DFT results

Within LAK ΔSCF on r2SCAN geometries, the O atom (of those within 4 Å) whose 1s level changes most at interstitial H (charge -1) in a-InGaZnO (In:Ga:Zn = 2:1:1) (remark: not checked against measurements; a learned potential made the glass; some sites include a lasting rearrangement of the glass; most sites probably have a lower form) is found to have a 1-standard-deviation spread of the O 1s XPS chemical shift over 27 sites of 0.41 eV.
An S atom (in OS; bonded to O, and to Ni and Al of the surface) of reacted SOCl2 (split into OS (on Al and Ni) and 2 × Cl (on Al and Ni)) on bare NiAl(110) (coverage 1.08 per nm²) was studied in r2SCAN ΔSCF on r2SCAN+rVV10 geometries (remark: not checked against measurements; other products may be lower), where its E$_B$(S 2p3/2) + φ(adsorbate-free surface) − E$_B$(S 2p3/2 of gaseous SOCl$_2$, site bonded to O and 2 Cl) equals -6.97 eV, its initial-state part of the S 2p3/2 shift (relative to S bonded to O and 2 Cl in gaseous SOCl2, after adding the adsorbate-free surface's work function) equals -3.43 eV and its final-state (screening) part of the S 2p3/2 shift (relative to S bonded to O and 2 Cl in gaseous SOCl2, after adding the adsorbate-free surface's work function) equals -3.54 eV.